DFT results

Calculations on MgZnGeO4 (space group Cm) with DFT-r2SCAN yield a theoretical smallest direct gap of 2.590 eV.
With DFT-PBEsol, we obtain for AgPd<sub>5</sub>Se (space group P4/mmm, tetragonal) a theoretical band gap of 0.0 eV.